When W$_{2}$CoCl$_{10}$ in Cc, no. 9 is calculated with r2SCAN+U+rVV10, the average net Bader charge per Co atom is 1.26 e, the average net Bader charge per W atom is 2.08 e and the average net Bader charge per Cl atom is -0.54 e.
We ran r²SCAN on RhNi$_{3}$Y$_{2}$ in R$\bar{3}$m, no. 166 and found that its average net Bader charge per Y atom is 1.53 e, its average net Bader charge per Ni atom is -0.62 e and its average net Bader charge per Rh atom is -1.20 e.
When C$_{18}$H$_{48}$Ge$_{5}$ in R3, no. 146 is calculated with r2SCAN+rVV10, the average net Bader charge per Ge atom is 0.90 e, the average net Bader charge per C atom is -0.27 e and the average net Bader charge per H atom is 0.01 e.
When Au$_{5}$Ag$_{5}$Pt$_{2}$ in C2/m, no. 12 is calculated with r²SCAN, the average net Bader charge per Pt atom is -0.30 e, the average net Bader charge per Ag atom is 0.25 e and the average net Bader charge per Au atom is -0.13 e.
We ran r²SCAN on InZnNb$_{6}$ in Cmmm, no. 65 and found that its average net Bader charge per Nb atom is 0.26 e, its average net Bader charge per Zn atom is -0.72 e and its average net Bader charge per In atom is -0.83 e.
We ran r²SCAN on ZnNi$_{14}$Cr in P4/mmm, no. 123 and found that its average net Bader charge per Cr atom is 0.83 e, its average net Bader charge per Ni atom is -0.08 e and its average net Bader charge per Zn atom is 0.33 e.
When Nb$_{3}$SbP$_{6}$O$_{24}$ in Pc, no. 7 is calculated with r²SCAN, the average net Bader charge per Nb atom is 3.03 e, the average net Bader charge per Sb atom is 2.26 e, the average net Bader charge per P atom is 3.91 e and the average net Bader charge per O atom is -1.45 e.
We ran r²SCAN on Ru$_{6}$HfP$_{4}$ in P$\bar{6}$m2, no. 187 and found that its average net Bader charge per Hf atom is 1.89 e, its average net Bader charge per Ru atom is -0.07 e and its average net Bader charge per P atom is -0.37 e.